First-principles data

Task: estimate the r²SCAN result for CaAl2Sb2O7 (R-3).
Answer: electron self-trapping energy 0.32 eV and depth of the self-trapped electron's level 1.47 eV

Task: estimate the r²SCAN result for MgSb2O4 (P42/mbc) (remark: no self-trapped carrier was found).
Answer: electron self-trapping energy 0.00 eV

Task: estimate the r²SCAN result for geikielite (MgTiO3) (R-3).
Answer: electron self-trapping energy 0.71 eV and depth of the self-trapped electron's level 1.69 eV